Computed values

Crystal; Space group; Case; Functional; Remark; Vacuum work function [eV]
(100)-oriented Al6Ga2Co surface; Immm; thickness t = 8.2 Å; DFT (PBEsol); -; 4.45
(11-20)-oriented Al3InSb4 surface; R3m; thickness t = 6.6 Å; DFT (PBEsol); doubtful; 4.87